[r²SCAN+rVV10] bare C54-TiSi2(001), H2O adsorbed on a full inhibitor layer of butanethiol (bound by BuSH → C4H9S* + H*; 5.1 per nm²), 1.57 nm² cell (remark: the slab has a lower form): d(H_ads–S_surf), shortest = 2.27 Å, net QTAIM (Bader) charge of the adsorbed species = -0.05 e
[r²SCAN+rVV10] clean W(110) surface, reaction AlCl3 → AlCl3* (between the inhibitors) at a full inhibitor layer of butanethiol (bound by BuSH → C4H9S* + ½ H2; 6.1 per nm²), less one molecule per cell,, surface cell area 1.48 nm² (remark: not checked against measurements; the inhibitors move aside, over an unknown barrier; the reference layer relaxed to a lower form): reaction energy to the adsorbed products, relative to the separated reactants = -2.08 eV
[ωB97M-V//r²SCAN+rVV10] OH-terminated amorphous HfO2 (6.7 OH nm⁻²), reaction O-H* + Hf(OiPr)4 → O-Hf(OiPr)3* + iPrOH (Hf(OiPr)4 = tetraisopropoxohafnium) at a full inhibitor layer of bis(dimethylamino)dimethylsilane (bound by SiMe2(NMe2)2 + H* → SiC4H12N* + C2H7N; 1.7 per nm²), surface cell area 1.19 nm² (remark: not checked against measurements; a surface atom is drawn up, over an unknown barrier; one patch of a glass that a learned potential made; the top may be a constrained point on the way into the layer): ΔE‡ relative to the separated reactants = 0.23 eV, inhibitor-induced shift in transition-state energy (inhibited minus uninhibited surface, each at its best site) = 2.97 eV
[optB88-vdW//r²SCAN+rVV10] bare Ru(10-10), reaction C5H14NSi* → CH2* + C4H12NSi* at a full inhibitor layer of (dimethylamino)trimethylsilane (bound by SiMe3(NMe2) → SiC5H14N* + ½ H2; 2.2 per nm²), 0.92 nm² cell (remark: r2SCAN+rVV10 missed its lab check on layers' densities and losses; its electronic state is in doubt; r2SCAN+rVV10's magnetism here may be an artefact): activation barrier = 0.28 eV